{"compound": "Hf2ZrZnN", "space_group": "#63", "method": "r2SCAN meta-GGA", "plasma frequency [eV]": 3.74, "rms Fermi velocity [×10⁵ m/s]": 3.61, "resistivity times mean free path [×10⁻¹⁶ Ω m²]": 14.3, "lowest plasma frequency [eV]": 2.51, "highest plasma frequency [eV]": 5.31, "resistivity times mean free path along best axis [×10⁻¹⁶ Ω m²]": 8.24}